{"formula": "HgUO4", "sg": "R-3m", "xc": "the Bethe-Salpeter equation (on r²SCAN's bands)", "binding energy of the lowest singlet exciton by the Bethe-Salpeter equation [eV]": 0.342, "height of the first bright exciton above the lowest singlet [meV]": 27, "total oscillator strength of the first bright exciton [per nm³]": 5.32, "best-polarised oscillator strength of the first bright exciton [per nm³]": 8.0, "height of the lowest singlet exciton above the lowest triplet [meV]": 128.3}
{"formula": "CsAlAs2O7", "sg": "P21/c", "case": "gap: G0W0", "xc": "the Bethe-Salpeter equation (on r²SCAN's bands)", "binding energy of the lowest singlet exciton by the Bethe-Salpeter equation [eV]": 1.013, "height of the first bright exciton above the lowest singlet [meV]": 338, "separation of the lowest singlet from the first that isn't dark [meV]": 125, "height of the lowest singlet exciton above the lowest triplet [meV]": 358.9}